Simulation summary

| Formula | System | Theory | Remark | Result |
|---|---|---|---|---|
| the reaction Ru(acac)3* → Ru(acac)2* + acac* on Al-terminated RuAl(100) precovered with 2.5 CH3 per nm² | 1.61 nm² cell, acac: acetylacetonate | rev-vdW-DF2 | DFT didn't follow the whole path | breaking Ru-O bond distance at the TS 2.06 Å; magnitude of the imaginary vibrational wavenumber at the saddle point, slab kept rigid 37 cm^-1; net Bader charge of the adsorbate at the transition state -2.54 e; zero-point energy correction to the forward activation energy -0.01 eV |
| transition state for the gas-phase ligand-exchange reaction ScBr<sub>3</sub> + SiCl<sub>4</sub> → ScBr<sub>2</sub>Cl + SiBrCl<sub>3</sub> | singlet pathway | ωB97X-D3(BJ) | - | d(Sc–Br) of the breaking bond 2.56 Å; Mayer bond index of the breaking Sc···Br bond 0.63; d(Si–Cl) of the breaking bond 2.34 Å; Mayer bond index of the breaking Si···Cl bond 0.67; distance between the Sc and Cl atoms of the bond being made 2.44 Å; MBO of the forming Sc–Cl bond 0.60 |